Crystal & Symmetry & Method & States at the Fermi level [per eV per atom] \\
\hline
ordered La$_2$PTe$_{0.5}$Se$_{0.5}$ & P2/m & r2SCAN+rVV10 & 0.41 \\
SrPdSi & P213 & r2SCAN & 0.20 \\
Mn2FeGe & F-43m & r2SCAN & 0.59 \\
strontium copper silicide (SrCu$_3$Si) & P4/nmm & r2SCAN & 0.49 \\
bismuth indium selenide (BiInSe$_2$) & C2/m & r2SCAN+rVV10 & 0.022 \\
Fe-Pt-Cu compound FePt$_2$Cu & I4/mmm & r2SCAN & 0.40 \\
Ba-Au compound Ba$_4$Au & Cm & r2SCAN & 0.77 \\
Mg-Mn-Zn compound Mg$_{14}$MnZn & P$\bar{6}$m2 & r2SCAN & 0.40 \\
Sr2AuGe & P4/mmm & r2SCAN & 0.47 \\
Hf3Cu2Ga4 & Cm & r2SCAN & 0.42 \\
PaCuGeO & P4/nmm & r2SCAN & 0.22 \\
scandium rhodium silicide (ScRh$_3$Si$_7$) & R$\bar{3}$c & r2SCAN & 0.13 \\
Ti6Cr7 & R-3m & r2SCAN & 0.83 \\
Ni-Pt-Al compound Ni$_2$PtAl$_3$ & P$\bar{3}$m1 & r2SCAN & 0.38 \\
ScMg2Cu & I4/mmm & r2SCAN & 0.70 \\
CaLa2Bi2 & P4/mbm & r2SCAN+rVV10 & 0.29 \\
nickel platinum oxide (NiPtO$_2$) & R$\bar{3}$m & r2SCAN+U & 0.35 \\
Ba-La compound Ba$_7$La & Fm$\bar{3}$m & r2SCAN & 0.97 \\
Sc-Mg-Cu-Zn compound ScMgCu$_4$Zn$_2$ & P4/mmm & r2SCAN & 0.38 \\
lanthanum nickel platinum phosphide (La$_2$Ni$_3$PtP$_4$) & P$\bar{4}$m2 & r2SCAN & 0.39 \\
strontium cobalt rhodium germanide (SrCoRhGe$_2$) & I$\bar{4}$m2 & r2SCAN & 0.29 \\
Y6BiSe5 & C2/m & r2SCAN+rVV10 & 0.42 \\
potassium sodium tin arsenide (K$_2$NaSnAs$_2$) & Ibam & r2SCAN+rVV10 & 0.26 \\
palladium rhodium germanide (Pd$_2$RhGe) & Fmmm & r2SCAN & 0.60 \\